Computed values

* titanium carbide in No. 225, migration of the nitrogen interstitial, host C pushed off its site and replaced by N in the relaxed initial state: r²SCAN (remark: not checked against measurements; the lowest interstitial has a host atom off its site, which may take a high barrier to reach; in the undisturbed crystal it would dissolve less, bind to vacancies much more strongly and perhaps move faster) activation barrier for 3D migration neglecting zero-point vibrational energy 3.04 eV, zero-point-corrected energy barrier to three-dimensional migration 3.02 eV